Calculated properties

compound; system; functional; remark; change in formation energy at -2% biaxial strain in the (001) plane (charge -1, Fermi level at the valence band top) [meV]
corundum (alumina); F_O–Y_Al pair, in its lowest form at each charge; DFT-HSE06; "it may have changed its form; not checked against measurements"; 1114